DFT results

the aqueous half-reaction [TiCl2(H2O)4]²⁺ + e⁻ ⇌ [TiCl2(H2O)4]⁺ by r²SCAN-D4/SMD//B3LYP-D4 with no outer waters and a literature proton hydration energy (remark: the same calculation in ωB97M-V/SMD missed its lab check; the method's mean absolute error on like measurements is 0.26 V) → standard half-cell reduction potential versus SHE 0.78 V
aqueous half-reaction [Ru(C3H4N2)(H2O)5]³⁺ + e⁻ ⇌ [Ru(C3H4N2)(H2O)5]²⁺, ligand, in any protonation state: imidazole by PBE0-D3(BJ)/SMD//B3LYP-D4 with 12 explicit outer waters (remark: the method's mean absolute error on like measurements is 0.19 V) → standard half-cell reduction potential versus SHE 0.31 V
aqueous half-reaction [Co(OH)(H2O)5]²⁺ + H⁺ + e⁻ ⇌ [Co(H2O)6]²⁺ by PBE0-D3(BJ)/SMD//B3LYP-D4 with no outer waters (remark: the same calculation in ωB97M-V/SMD missed its lab check; the method's mean absolute error on like measurements is 0.38 V) → standard half-cell reduction potential versus SHE 2.62 V
the aqueous half-reaction [Ti(OH)(H2O)5]³⁺ + H⁺ + e⁻ ⇌ [Ti(H2O)6]³⁺ by ωB97M-V/SMD//B3LYP-D4 with 12 explicit outer waters (remark: the method's mean absolute error on like measurements is 0.19 V) → standard half-cell reduction potential versus SHE 0.51 V
2-electron reduction of [Ge(OH)3(H2O)2]⁺ to [Ge(OH)3]⁻ and 2 H2O in aqueous solution by ωB97M-V/SMD//B3LYP-D4 with 12 explicit outer waters (remark: the method's mean absolute error on like measurements is 0.19 V) → standard half-cell reduction potential versus SHE -0.50 V
aqueous half-reaction [MoO3F(H2O)]⁻ + H2O + e⁻ ⇌ [MoOF(OH)4]²⁻ by PBE0-D3(BJ)/SMD//B3LYP-D4 with no outer waters and a literature proton hydration energy (remark: the same calculation in ωB97M-V/SMD missed its lab check; the method's mean absolute error on like measurements is 0.38 V) → standard half-cell reduction potential versus SHE -1.15 V
the aqueous half-reaction [CoCl4(H2O)2]⁻ + e⁻ ⇌ [CoCl4]²⁻ + 2 H2O by r²SCAN-D4/SMD//B3LYP-D4 with no outer waters and a literature proton hydration energy (remark: the same calculation in ωB97M-V/SMD missed its lab check; the method's mean absolute error on like measurements is 0.26 V; a closed shell was kept, though an open one is lower; a structure keeps a stray imaginary mode) → standard half-cell reduction potential versus SHE 1.40 V
aqueous half-reaction [Cr(OH)(H2O)5]²⁺ + e⁻ ⇌ [Cr(OH)(H2O)4]⁺ + H2O by LC-ωPBE-D3(BJ)/SMD//B3LYP-D4 with no outer waters and a literature proton hydration energy (remark: the same calculation in ωB97M-V/SMD missed its lab check; the method's mean absolute error on like measurements is 0.44 V) → standard half-cell reduction potential versus SHE -0.13 V
aqueous half-reaction [CeO(H2O)6]²⁺ + H2O + H⁺ + e⁻ ⇌ [Ce(OH)(H2O)7]²⁺ by ωB97M-V/C-PCM//B3LYP-D4 with no outer waters (remark: the same calculation in ωB97M-V/SMD missed its lab check) → standard half-cell reduction potential versus SHE 1.61 V
proton-coupled electron transfer [V(OH)2(H2O)4]⁺ + e⁻ + H⁺ → [V(OH)(H2O)5]⁺ in water by ωB97M-V/SMD//B3LYP-D4 with 12 explicit outer waters (remark: the method's mean absolute error on like measurements is 0.19 V) → standard half-cell reduction potential versus SHE -0.25 V
aqueous half-reaction [MoOF2(OH)(H2O)2] + H⁺ + e⁻ ⇌ [MoF2(OH)2(H2O)2] by ωB97M-V/SMD//B3LYP-D4 with 12 explicit outer waters (remark: the method's mean absolute error on like measurements is 0.19 V) → standard half-cell reduction potential versus SHE -0.18 V
aqueous half-reaction [Co(NH3)3(H2O)3]³⁺ + e⁻ ⇌ [Co(NH3)3(H2O)3]²⁺ by ωB97M-V/SMD//B3LYP-D4 with no outer waters and a literature proton hydration energy (remark: this method missed its lab check; the method's mean absolute error on like measurements is 0.49 V; a species may have a lower form) → standard half-cell reduction potential versus SHE 1.58 V
the aqueous half-reaction [Ge(OH)5]⁻ + 2 H⁺ + 2 e⁻ ⇌ [Ge(OH)3]⁻ + 2 H2O by DLPNO-CCSD(T)/CBS//B3LYP-D4 plus ωB97M-V/SMD solvation with no outer waters (remark: the same calculation in ωB97M-V/SMD missed its lab check; the method's mean absolute error on like measurements is 0.29 V) → standard half-cell reduction potential versus SHE -0.07 V
aqueous half-reaction [Ru(C2H3N3)(H2O)5]³⁺ + e⁻ ⇌ [Ru(C2H3N3)(H2O)5]²⁺, ligand, in any protonation state: 1,2,4-triazole by LC-ωPBE-D3(BJ)/SMD//B3LYP-D4 with no outer waters and a literature proton hydration energy (remark: the same calculation in ωB97M-V/SMD missed its lab check; the method's mean absolute error on like measurements is 0.44 V) → standard half-cell reduction potential versus SHE 0.71 V
the aqueous half-reaction [CrO3(OH)]⁻ + 2 H2O + 3 H⁺ + 3 e⁻ ⇌ [Cr(OH)4(H2O)2]⁻ by ωB97M-V/SMD//B3LYP-D4 with no outer waters (remark: this method missed its lab check; the method's mean absolute error on like measurements is 0.49 V) → standard half-cell reduction potential versus SHE 1.04 V
the aqueous half-reaction [Ti(OH)3(H2O)3]⁺ + H⁺ + e⁻ ⇌ [Ti(OH)2(H2O)4]⁺ by ωB97M-V/SMD//B3LYP-D4 with 12 explicit outer waters (remark: the method's mean absolute error on like measurements is 0.19 V) → standard half-cell reduction potential versus SHE 0.07 V